First-principles data

We ran GGA-PBEsol on GeN₂Nb₄Si in P6̄m2 and found that its room-temperature resistivity is 28.4 micro-ohm cm.